First-principles data

compound, space group, functional, D_calc [g/cc], decomposition energy (negative if stable) [meV atom⁻¹]
LiMnCl3, R-3, r²SCAN+U, 2.70, 13